Calculated properties

Crystal; Space group; Theory; Valence spin splitting [meV]; Valence spin splitting coefficient α [eV Å]; Conduction spin splitting [meV]
Cs2PtTeSe; Imm2, no. 44; r²SCAN + spin-orbit coupling; 4; 0.09; 62